First-principles data

ωB97X-D3(BJ) gives gaseous GeCl3(OPh)⁻ (doublet, anion of: trichloro(phenoxy)germane) a Ge Hirshfeld charge of 0.31 e, a least positive Hirshfeld partial charge among the chlorine atoms of -0.34 e, a most positive Hirshfeld charge on a single Cl atom of -0.26 e, a Hirshfeld charge on the phenoxo ligand of -0.40 e, a Hirshfeld spin density on Ge of 0.42 and a minimum Hirshfeld spin population on any Cl atom of 0.08.

ωB97X-D3(BJ) predicts that gaseous GeF(dmamp)⁺ (doublet, cation of: (1-dimethylamino-2-methyl-2-propoxo)fluorogermanium) has a Ge Hirshfeld charge of 0.63 e, a F Hirshfeld charge of -0.18 e, a Hirshfeld charge on the 1-dimethylamino-2-methyl-2-propoxo ligand of 0.55 e, a Hirshfeld spin density on Ge of 0.62, a Hirshfeld spin density on F of 0.10 and a Hirshfeld spin population on the 1-dimethylamino-2-methyl-2-propoxo ligand of 0.29.

ωB97X-D3(BJ) gives gaseous GeF4(OH2)⁺ (doublet, in loosely held pieces, cation of: aquatetrafluorogermanium) (remark: DFT may falsely share the charge between the ion's pieces) a Ge Hirshfeld charge of 0.86 e, a least positive Hirshfeld partial charge among the fluorine atoms of -0.14 e, a most positive Hirshfeld charge on a single F atom of -0.11 e, a Hirshfeld spin density on Ge of 0.00 and a Hirshfeld spin population per F atom of 0.00.

ωB97X-D3(BJ) gives gaseous GeHFCl⁺ (singlet, cation of: chlorofluorogermyl radical) a Ge Hirshfeld charge of 0.89 e, a H Hirshfeld charge of 0.10 e, a F Hirshfeld charge of -0.12 e and a Cl Hirshfeld charge of 0.13 e.

ωB97X-D3(BJ) predicts that gaseous GeH2(tBu)⁻ (singlet, anion of: (tert-butyl)dihydridogermanium) has a Ge Hirshfeld charge of -0.28 e, a Hirshfeld charge of each terminal hydrogen attached directly to the central germanium of -0.16 e and a total Hirshfeld charge of the C(CH₃)₃ moiety of -0.40 e.

ωB97X-D3(BJ) gives gaseous GeF4(thf)⁻ (doublet, in loosely held pieces, anion of: tetrafluoro(tetrahydrofuran)germanium) a Ge Hirshfeld charge of 0.37 e, a least positive Hirshfeld partial charge among the fluorine atoms of -0.34 e, a most positive Hirshfeld charge on a single F atom of -0.29 e, a Hirshfeld spin density on Ge of 0.62, a minimum Hirshfeld spin population on any F atom of 0.04 and a highest Hirshfeld atomic spin density on any F atom of 0.15.

ωB97X-D3(BJ) gives gaseous GeS2⁺ (doublet, cation of: germanium disulfide) a Ge Hirshfeld charge of 0.63 e, a least positive Hirshfeld partial charge among the sulfur atoms of 0.12 e, a most positive Hirshfeld charge on a single S atom of 0.25 e, a Hirshfeld spin density on Ge of -0.08, a minimum Hirshfeld spin population on any S atom of 0.29 and a highest Hirshfeld atomic spin density on any S atom of 0.79.

ωB97X-D3(BJ) gives gaseous Ge(OH)(hfac) (name: (hexafluoroacetylacetonato)(hydroxo)germanium) a Ge Hirshfeld charge of 0.36 e, a charge on the hydroxy group from Hirshfeld population analysis of -0.20 e and a Hirshfeld charge on the hexafluoroacetylacetonato ligand of -0.16 e.

ωB97X-D3(BJ) predicts that gaseous GeMe3(OAc) (name: (acetato)trimethylgermane) has a Ge Hirshfeld charge of 0.48 e, a q<sub>Hirshfeld</sub> per Me ligand of -0.08 e and a Hirshfeld charge on the acetato ligand of -0.27 e.

ωB97X-D3(BJ) gives gaseous GeH(vinyl)⁻ (doublet, anion of: hydrido(vinyl)germanium) a Ge Hirshfeld charge of -0.41 e, a Hirshfeld charge q of the H atom bonded only to the central Ge of -0.16 e, a Hirshfeld partial charge on the CH=CH2 group of -0.42 e, a Hirshfeld spin density on Ge of 0.77, a Hirshfeld ρ<sub>s</sub> of the terminal H at the central Ge of 0.03 and a Hirshfeld spin population of the vinyl group of 0.20.

ωB97X-D3(BJ) gives gaseous GeCl3(OiPr)⁺ (doublet, cation of: trichloro(isopropoxy)germane) (remark: the ion is at best metastable) a Ge Hirshfeld charge of 0.52 e, a least positive Hirshfeld partial charge among the chlorine atoms of -0.02 e, a most positive Hirshfeld charge on a single Cl atom of -0.01 e, a sum of Hirshfeld atomic charges over the isopropoxido ligand of 0.52 e, a Hirshfeld spin density on Ge of 0.01 and a minimum Hirshfeld spin population on any Cl atom of 0.00.

ωB97X-D3(BJ) gives gaseous GeHEt3 (name: triethylgermane) a Ge Hirshfeld charge of 0.34 e, a Hirshfeld charge q of the H atom bonded only to the central Ge of -0.09 e and a sum of Hirshfeld atomic charges within each ethyl group of -0.09 e.

ωB97X-D3(BJ) gives gaseous GeCl3(NEt2)⁻ (doublet, anion of: trichloro(diethylamino)germane) a Ge Hirshfeld charge of 0.29 e, a least positive Hirshfeld partial charge among the chlorine atoms of -0.34 e, a most positive Hirshfeld charge on a single Cl atom of -0.29 e, a net charge on the diethylamido moiety from Hirshfeld population analysis of -0.33 e, a Hirshfeld spin density on Ge of 0.44 and a minimum Hirshfeld spin population on any Cl atom of 0.09.

ωB97X-D3(BJ) predicts that gaseous GeH2(CO) (name: carbonyldihydridogermanium) has a Ge Hirshfeld charge of 0.04 e, a Hirshfeld partial charge on each hydrogen atom of -0.08 e and a Hirshfeld (stockholder) charge of bound CO of 0.12 e.

ωB97X-D3(BJ) gives gaseous GeOI⁺ (singlet, rearranged, cation of: iodooxogermanium) a Ge Hirshfeld charge of 0.79 e, an O Hirshfeld charge of -0.24 e and an I Hirshfeld charge of 0.45 e.

ωB97X-D3(BJ) predicts that gaseous GeH2(SiH3)⁺ (singlet, cation of: dihydrido(silyl)germanium) has a Ge Hirshfeld charge of 0.64 e, a Hirshfeld charge of each terminal hydrogen attached directly to the central germanium of 0.02 e and a Hirshfeld group charge q(silyl) of 0.32 e.

ωB97X-D3(BJ) gives gaseous GeCl3(NMe2)⁻ (doublet, anion of: trichloro(dimethylamino)germane) a Ge Hirshfeld charge of 0.28 e, a least positive Hirshfeld partial charge among the chlorine atoms of -0.37 e, a most positive Hirshfeld charge on a single Cl atom of -0.26 e, a Hirshfeld partial charge of the N(CH3)2 ligand of -0.28 e, a Hirshfeld spin density on Ge of 0.44 and a minimum Hirshfeld spin population on any Cl atom of 0.08.

ωB97X-D3(BJ) gives gaseous GeCl3(O2CH) (name: trichloro(formato)germane) a Ge Hirshfeld charge of 0.50 e, a Hirshfeld partial charge on each chlorine atom of -0.11 e and a Hirshfeld charge on the formato ligand of -0.21 e.

ωB97X-D3(BJ) gives gaseous GeHF2 (name: difluorogermyl radical) a Ge Hirshfeld charge of 0.49 e, a H Hirshfeld charge of -0.02 e, a Hirshfeld partial charge on each fluorine atom of -0.24 e, a Hirshfeld spin density on Ge of 0.70, a Hirshfeld spin density on H of 0.15 and a Hirshfeld spin population per F atom of 0.07.

ωB97X-D3(BJ) gives gaseous GeCl2(CO) (name: carbonyldichlorogermanium) a Ge Hirshfeld charge of 0.32 e, a Hirshfeld partial charge on each chlorine atom of -0.21 e and a Hirshfeld (stockholder) charge of bound CO of 0.10 e.

ωB97X-D3(BJ) predicts that gaseous GeH2(NMe3)⁺ (doublet, cation of: dihydrido(trimethylamine)germanium) has a Ge Hirshfeld charge of 0.43 e, a Hirshfeld charge of each terminal hydrogen attached directly to the central germanium of -0.01 e, a Hirshfeld charge on the trimethylamine ligand of 0.59 e, a Hirshfeld spin density on Ge of 0.77, a Hirshfeld spin population on each terminal H atom bonded to the central Ge of 0.07 and a Hirshfeld spin population on the trimethylamine ligand of 0.1.

ωB97X-D3(BJ) gives gaseous GeCl3Br⁺ (doublet, cation of: bromotrichlorogermane) a Ge Hirshfeld charge of 0.49 e, a least positive Hirshfeld partial charge among the chlorine atoms of 0.04 e, a most positive Hirshfeld charge on a single Cl atom of 0.11 e, a Br Hirshfeld charge of 0.32 e, a Hirshfeld spin density on Ge of 0.01 and a minimum Hirshfeld spin population on any Cl atom of 0.00.

ωB97X-D3(BJ) predicts that gaseous GeCl3(OAc)⁻ (doublet, anion of: (acetato)trichlorogermane) has a Ge Hirshfeld charge of 0.30 e, a least positive Hirshfeld partial charge among the chlorine atoms of -0.33 e, a most positive Hirshfeld charge on a single Cl atom of -0.27 e, a Hirshfeld charge on the acetato ligand of -0.37 e, a Hirshfeld spin density on Ge of 0.44 and a minimum Hirshfeld spin population on any Cl atom of 0.07.

ωB97X-D3(BJ) gives gaseous GeFCl⁺ (doublet, cation of: chlorofluorogermylene) a Ge Hirshfeld charge of 0.93 e, a F Hirshfeld charge of -0.10 e, a Cl Hirshfeld charge of 0.17 e, a Hirshfeld spin density on Ge of 0.60, a Hirshfeld spin density on F of 0.13 and a Hirshfeld spin density on Cl of 0.27.

ωB97X-D3(BJ) predicts that gaseous GeF⁺ (singlet, cation of: fluorogermylidyne radical) has a Ge Hirshfeld charge of 1.12 e and a F Hirshfeld charge of -0.12 e.

ωB97X-D3(BJ) gives gaseous GeBr3 (name: tribromogermyl radical) a Ge Hirshfeld charge of 0.30 e, a Hirshfeld partial charge on each bromine atom of -0.10 e, a Hirshfeld spin density on Ge of 0.54 and a Hirshfeld spin population per Br atom of 0.15.